Calculated properties

Crystal; Symmetry; Case; Method; Remark; Result; observed
M-type TaLuO4; -; manganese at the lutetium position, sublattice concentration 1/4; revPBE0; -; "calculated largest E_g near the Fermi energy 3.679 eV; calculated energy separation between the highest filled and lowest empty states 3.679 eV; net spin magnetisation per cell 4 μ_B; largest atomic spin magnetic moment 3.523 μ_B"; -
ZnCd3Mg2Se6; Cm, monoclinic; silver at the cadmium position (site 2 of 3), sublattice concentration 1/9; rVV10; -; "calculated largest E_g near the Fermi energy 0.882 eV; calculated energy separation between the highest filled and lowest empty states 0.000 eV"; -
AlInSc2N4; Cmmm, orthorhombic; calcium at the scandium position, sublattice concentration 1/8; HSE06; -; "calculated largest E_g near the Fermi energy 2.275 eV; calculated energy separation between the highest filled and lowest empty states 0.000 eV"; -
IrRhB2O6; R-3, rhombohedral; lead at the iridium position, sublattice concentration 1/4; HSE06; -; "calculated largest E_g near the Fermi energy 1.759 eV; calculated energy separation between the highest filled and lowest empty states 0.000 eV"; -
Zn3Mg2S3Te2; R3m, rhombohedral; neutral native zinc interstitial, supercell of 30 atoms; HLE16; -; "calculated largest E_g near the Fermi energy 1.240 eV; calculated energy separation between the highest filled and lowest empty states 1.240 eV"; -
AlAg2NaF6; R-3, rhombohedral; lead at the sodium position, sublattice concentration 1/4; HSE06; -; "calculated largest E_g near the Fermi energy 4.297 eV; calculated energy separation between the highest filled and lowest empty states 0.000 eV"; -
SrO2; Cmcm, orthorhombic; cerium at the strontium position, sublattice concentration 1/12; B3PW91; doubtful; calculated largest E_g near the Fermi energy 2.788 eV; -
t-ZrO2; -; silver at the zirconium position, sublattice concentration 1/8; HSE06; -; "calculated largest E_g near the Fermi energy 3.334 eV; calculated energy separation between the highest filled and lowest empty states 1.526 eV; net spin magnetisation per cell 1 μ_B; largest atomic spin magnetic moment 0.256 μ_B"; undoped ZrO2 (tetragonal, P42/nmc): band gap = 5.8 eV
HPb2PF10; P-1, triclinic; oxygen at the fluorine position (site 3 of 5), 5% O doping; GW (G₀W₀@r²SCAN); doubtful; calculated largest E_g near the Fermi energy 4.476 eV; -
Y2H2BrI3; P3m1, trigonal; neutral missing iodine atom (site 1 of 3), supercell of 32 atoms; TASK; -; "calculated largest E_g near the Fermi energy 2.109 eV; calculated energy separation between the highest filled and lowest empty states 1.645 eV"; -
Ga2SeS; R-3m, rhombohedral; neutral missing sulfur atom, supercell of 32 atoms; GW (G₀W₀@r²SCAN); -; "calculated largest E_g near the Fermi energy 1.149 eV; calculated energy separation between the highest filled and lowest empty states 1.149 eV"; -
MoW3S3Se5; Pm, monoclinic; antimony at the molybdenum position, sublattice concentration 1/4; r²SCAN+rVV10; -; "calculated largest E_g near the Fermi energy 0.518 eV; calculated energy separation between the highest filled and lowest empty states 0.000 eV"; -
Al7InP6As2; Cm, monoclinic; selenium at the arsenic position (site 1 of 2), sublattice concentration 1/4; HSE06; -; "calculated largest E_g near the Fermi energy 1.785 eV; calculated energy separation between the highest filled and lowest empty states 0.000 eV"; -
ScLu3O6; R-3, rhombohedral; lanthanum at the scandium position (site 1 of 2), sublattice concentration 1/4; DD-r²SCANH; -; "calculated largest E_g near the Fermi energy 6.313 eV; calculated energy separation between the highest filled and lowest empty states 6.313 eV"; -
WNa5NO4; Cmc2_1, orthorhombic; phosphorus at the nitrogen position, sublattice concentration 1/4; DSH; -; "calculated largest E_g near the Fermi energy 5.215 eV; calculated energy separation between the highest filled and lowest empty states 5.215 eV"; -
SnSrO3; C222_1, orthorhombic; neutral missing oxygen atom (site 2 of 4), supercell of 40 atoms; HSE06; -; "calculated largest E_g near the Fermi energy 1.519 eV; calculated energy separation between the highest filled and lowest empty states 1.519 eV"; undoped SnSrO3 (perovskite, Pnma): optical gap = 4.06 eV
tetragonal KBH4; -; zinc at the boron position, sublattice concentration 1/8; DD-RSH-CAM; doubtful: the run may have ended in a false, metastable or unconverged electronic or spin state; "calculated largest E_g near the Fermi energy 5.995 eV; calculated energy separation between the highest filled and lowest empty states 0.000 eV"; -
YLa3O6; R-3, rhombohedral; titanium at the yttrium position (site 1 of 2), sublattice concentration 1/4; HSE06; -; "calculated largest E_g near the Fermi energy 3.274 eV; calculated energy separation between the highest filled and lowest empty states 2.156 eV; net spin magnetisation per cell 1 μ_B; largest atomic spin magnetic moment 0.844 μ_B"; -
Y2C3N6; C2/m; -; vdW-DF-cx; -; "calculated largest E_g near the Fermi energy 2.417 eV; calculated energy separation between the highest filled and lowest empty states 2.417 eV"; -
tavorite FeLiSO4F; P-1, triclinic; vanadium at the sulfur position, sublattice concentration 1/4; HSE06; doubtful; calculated largest E_g near the Fermi energy 1.838 eV; -
Ca5Se4Te; I4/m, tetragonal; -; SCAN+rVV10; -; "calculated largest E_g near the Fermi energy 2.332 eV; calculated energy separation between the highest filled and lowest empty states 2.332 eV"; -
Ga2CaAs2O7; R32, rhombohedral; -; WC; -; "calculated largest E_g near the Fermi energy 3.901 eV; calculated energy separation between the highest filled and lowest empty states 3.901 eV"; -
Ba3SiO5; I4/mcm; Re substituting for Si, 1 in 4; r²SCAN+rVV10; -; "calculated largest E_g near the Fermi energy 0.845 eV; calculated energy separation between the highest filled and lowest empty states 0.845 eV"; -
GaIn7P6As2; Pm, monoclinic; -; r2SCAN; -; "calculated largest E_g near the Fermi energy 0.782 eV; calculated energy separation between the highest filled and lowest empty states 0.782 eV"; -
geikielite (TiMgO3); R-3, rhombohedral; -; LDA+U; -; "calculated largest E_g near the Fermi energy 3.877 eV; calculated energy separation between the highest filled and lowest empty states 3.877 eV"; band gap = 3.7 eV (298 K)
Mg3Ca4H14; P31m, trigonal; neutral missing magnesium atom, supercell of 63 atoms; DD-r²SCANH; -; "calculated largest E_g near the Fermi energy 4.688 eV; calculated energy separation between the highest filled and lowest empty states 4.688 eV"; -
Zn2Cd5Se3Te4; P1, triclinic; -; evGW@r²SCAN; -; "calculated largest E_g near the Fermi energy 1.724 eV; calculated energy separation between the highest filled and lowest empty states 1.724 eV"; -
zinc-blende ZnSe; F-43m, cubic; platinum at the zinc position, sublattice concentration 1/16; HSE06; doubtful: the run may have ended in a false, metastable or unconverged electronic or spin state; "calculated largest E_g near the Fermi energy 0.706 eV; calculated energy separation between the highest filled and lowest empty states 0.178 eV"; undoped ZnSe (F-43m): band gap = 2.69 eV (bulk, UV-Vis absorption)
Pb3O4; P42/mbc; Se substituting for O (site 1 of 2), 1 in 16; HSE06; -; "calculated largest E_g near the Fermi energy 2.067 eV; calculated energy separation between the highest filled and lowest empty states 2.067 eV"; undoped Pb3O4 (red lead, P42/mbc): band gap = 2.14 eV
RhTlCs2Cl6; Fm-3m, cubic; bromine at the chlorine position, sublattice concentration 1/24; HSE06; -; "calculated largest E_g near the Fermi energy 3.194 eV; calculated energy separation between the highest filled and lowest empty states 3.194 eV"; -
LiCuAl2Se4; I-42m; -; r2SCAN; -; "calculated largest E_g near the Fermi energy 1.879 eV; calculated energy separation between the highest filled and lowest empty states 1.879 eV"; -
Zn3HgSe3Te; Pm, monoclinic; sulfur at the selenium position (next to 1 Hg and 3 Zn), 16.7% S doping; HSE06; -; "calculated largest E_g near the Fermi energy 1.052 eV; calculated energy separation between the highest filled and lowest empty states 1.052 eV"; -